Q: What does BEEF-vdW (VASP) give for O<sub>2</sub> on Nb(110) with 1/2 ML O*?
A: The E<sub>a</sub> for O<sub>2</sub> dissociation is 0.00 eV, the reaction energy for dissociative O<sub>2</sub> adsorption is -7.85 eV and the WF before O<sub>2</sub> adsorption is 5.15 eV.

Q: What does PET-MAD (a learned potential) give for O<sub>2</sub> on Re(0001) with 3/4 ML O*?
A: The E<sub>a</sub> for O<sub>2</sub> dissociation is 0.00 eV and the reaction energy for dissociative O<sub>2</sub> adsorption is -7.62 eV.

Task: estimate the r2SCAN (our DFT code) result for O<sub>2</sub> on O/Ir(111) (3/8 ML O*, adjacent to the pair).
Answer: E<sub>a</sub> for O<sub>2</sub> dissociation 0.10 eV, reaction energy for dissociative O<sub>2</sub> adsorption -2.18 eV and WF before O<sub>2</sub> adsorption 6.04 eV

Q: What does PET-MAD (a learned potential) give for O<sub>2</sub> on the bare Zr(0001) surface?
A: The E<sub>a</sub> for O<sub>2</sub> dissociation is 0.00 eV and the reaction energy for dissociative O<sub>2</sub> adsorption is -14.1 eV.

Q: What does the mean of r2SCAN and BEEF-vdW give for O<sub>2</sub> on O/Os(0001) (3/8 ML O*, adjacent to the pair)?
A: The E<sub>a</sub> for O<sub>2</sub> dissociation is 0.00 eV, the reaction energy for dissociative O<sub>2</sub> adsorption is -3.52 eV and the WF before O<sub>2</sub> adsorption is 5.70 eV.

Task: estimate the the mean of r2SCAN and BEEF-vdW result for the O<sub>2</sub>/Co(0001) system with +3% lattice strain and no preadsorbed species.
Answer: E<sub>a</sub> for O<sub>2</sub> dissociation 0.00 eV, reaction energy for dissociative O<sub>2</sub> adsorption -5.19 eV and WF before O<sub>2</sub> adsorption 4.85 eV